Computed values

compound; space group; theory; real part of the dielectric function at 633 nm; imaginary part of the dielectric function at 633 nm
Y3RhIrPtZn3; No. 174; r2SCAN; -4.4; 16
MgRh2IrB; No. 123; r2SCAN; 6.5; 29
Zr2Rh6C; Fm-3m; r2SCAN; 8.9; 24
Ca2Co5C4; No. 69; r2SCAN; 5.9; 19
Ca3Mg7Zn2; No. 166; r2SCAN; -14; 9.3
Ca3NiAu; C2/m; r2SCAN; -7.1; 9.3
MgCr4S8; No. 216; r2SCAN; 7.1; 3.7
AgInSn; Ima2; r2SCAN; -28; 24
Sr6Rh2Pd; No. 162; r2SCAN; -4.3; 9.5
Rh4IrPt3; No. 12; r2SCAN; -31; 28
HfZr2N3; No. 71; r2SCAN; -15; 2.1
CaCu4As2; No. 136; r2SCAN; 8.9; 23
Ti6GaGe; P-6m2; r2SCAN; 3.6; 23
Ag3SeF2; Immm; r2SCAN; 5.1; 4.7
Y3IrAl3SnGe; P-6; r2SCAN; 11; 19
Mg2FeO4; Fd-3m; r2SCAN+U; 0.10; 0.20
Zr4ReZn3; No. 123; r2SCAN; 9.3; 24
MoNi9Ga2; No. 123; r2SCAN; -8.9; 33
Hf3Cu4Ge2; No. 189; r2SCAN; 9.5; 21
Y3HfGa12; No. 123; r2SCAN; -12; 30
V4Mo3Cr2; C2/m; r2SCAN; 0.47; 31
MgHf2Pd3; No. 164; r2SCAN; -3.8; 6.8
Sc6ZnGa5; Cmmm; r2SCAN; 0.26; 28
Y2NiZnC; No. 123; r2SCAN; 0.13; 15
NbNiPd; No. 59; r2SCAN; 7.8; 28
LaCuGa5; No. 123; r2SCAN; -17; 30
SrCu2AlSi; Imm2; r2SCAN; 2.8; 13
HfRu2IrB; P4/mmm; r2SCAN; 17; 14
Ba2CuGa3Sn4; No. 115; r2SCAN; -0.81; 25
LiNdGe2; Pnma; r2SCAN; 9.9; 16
Sc5P4O; I4; r2SCAN; 8.8; 10
DyNi12B6; No. 166; r2SCAN; -5.5; 17